crystal & space group & case & theory & ⟨dNN⟩ [Å] & height difference between the highest and lowest nuclei in the film [Å] & minimum nearest-neighbour distance [Å] \\
\hline
WRu2Zn & Fm-3m & (110) surface, 6.4 Å film & r2SCAN & 2.558 & 5.055 & 2.520 \\